compound; space group; functional; remark; enthalpy of mixing ΔH_mix from the P2/m end members Rb4AuICl2 and K4AuICl2 [meV atom⁻¹]
AuRb3KICl2; #6; LDA; doubtful: it includes the strain energy of another functional's geometry; 0.860